Computed values

Ru0.125Ta2.875N5 (space group No. 63), substitutionally disordered alloy by DFT-r2SCAN -> formation energy per atom -1.2 eV/atom
dioxomolybdenum(VI) nitrate (space group No. 14) by r2SCAN+rVV10 -> formation energy per atom -0.9 eV/atom
Cd0.879Pb0.121Te (space group F-43m), random alloy by r2SCAN+rVV10 (remark: The cell didn't keep the structure that is given, since its atoms moved up to 1.0 Å from their sites and it was strained by 4%, so its values are those of a distorted form) -> formation energy per atom -0.5 eV/atom
monoclinic GaTe (space group C2/m) by r2SCAN+rVV10 -> formation energy per atom -0.4 eV/atom; vs experiment: formation enthalpy -78 kJ/mol (298 K, calorimetry)
Ru0.133Hg0.867S (space group No. 216), substitutionally disordered alloy by r2SCAN+rVV10 -> formation energy per atom -0.1 eV/atom
NbPd9Cu2 (space group No. 123) by DFT-r2SCAN -> formation energy per atom -0.2 eV/atom
BaSrZnWO6 (space group No. 225), substitutionally disordered alloy by DFT-r2SCAN (remark: The cell didn't keep the structure that is given, since the atoms of one kind of site moved 0.11 Å together, so its values are those of a distorted form) -> formation energy per atom -2.7 eV/atom
CeHf7O16 (space group No. 1) by DFT-r2SCAN -> formation energy per atom -3.7 eV/atom
Ni0.033Y0.967N (space group No. 225), substitutionally disordered alloy by DFT-r2SCAN -> formation energy per atom -1.9 eV/atom
YV0.25Ti0.75O3 (space group No. 62), substitutionally disordered alloy by r2SCAN+U -> formation energy per atom -3.5 eV/atom
Hf0.75Y0.25IrGe (space group Pnma), random alloy by DFT-r2SCAN -> formation energy per atom -0.9 eV/atom
CrMnAs (space group No. 129) by DFT-r2SCAN -> formation energy per atom -0.3 eV/atom
Sc3SiS2 (space group No. 71) by DFT-r2SCAN -> formation energy per atom -1.7 eV/atom
V0.125Mg0.875S (space group No. 225), substitutionally disordered alloy by DFT-r2SCAN -> formation energy per atom -1.6 eV/atom
Zr5Ga2C3 (space group R-3m) by DFT-r2SCAN -> formation energy per atom -0.9 eV/atom
InGaAs2 (space group No. 122) by r2SCAN+rVV10 -> formation energy per atom -0.4 eV/atom
MgSe0.25Te0.75 (space group No. 186), substitutionally disordered alloy by r2SCAN+rVV10 -> formation energy per atom -1.1 eV/atom
Zn0.514Hg0.486Te (space group No. 216), substitutionally disordered alloy by r2SCAN+rVV10 -> formation energy per atom -0.3 eV/atom
VOF3 (space group P1) by r2SCAN+rVV10 -> formation energy per atom -2.9 eV/atom
BiPCl (space group No. 12) by r2SCAN+rVV10 -> formation energy per atom -0.6 eV/atom
GdY7O12 (space group I212121) by DFT-r2SCAN -> formation energy per atom -3.9 eV/atom
ThCr2Si2-type BaCo2As2 by DFT-r2SCAN -> formation energy per atom -0.6 eV/atom
Sc2GeN (space group No. 166) by DFT-r2SCAN -> formation energy per atom -1.4 eV/atom
Zn0.896Cd0.104S (space group No. 186), substitutionally disordered alloy by r2SCAN+rVV10 -> formation energy per atom -0.9 eV/atom
ScVTe2O8 (space group No. 14) by r2SCAN+rVV10 -> formation energy per atom -2.2 eV/atom
Zr0.1Hf0.9O2 (space group No. 61), substitutionally disordered alloy by DFT-r2SCAN -> formation energy per atom -3.8 eV/atom
CuIn0.875Al0.125S2 (space group No. 122), substitutionally disordered alloy by DFT-r2SCAN -> formation energy per atom -0.7 eV/atom
Hf0.875Cr0.125O2 (space group P21/c), random alloy by DFT-r2SCAN -> formation energy per atom -3.6 eV/atom
KTcBr5 (space group No. 2) by r2SCAN+rVV10 -> formation energy per atom -1.0 eV/atom
TaRhS4 (space group No. 31) by r2SCAN+rVV10 -> formation energy per atom -0.9 eV/atom
CaV2O5 (space group No. 59) by r2SCAN+U -> formation energy per atom -2.8 eV/atom
Ca3MnN3 (space group No. 63) by DFT-r2SCAN -> formation energy per atom -1.0 eV/atom